gaseous Zr(NHMe)(NMe2)3⁺, doublet, cation of: tris(dimethylamido)(methylamido)zirconium / ωB97X-D3(BJ) / Hirshfeld charge on the Zr atom: 0.71 e / Hirshfeld charge on the methylamido ligand: -0.07 e / least positive Hirshfeld charge on one dimethylamido ligand: -0.02 e / most positive Hirshfeld charge on one dimethylamido ligand: 0.39 e / Hirshfeld spin population on the Zr atom: -0.01 / Hirshfeld spin population on the methylamido ligand: 0.01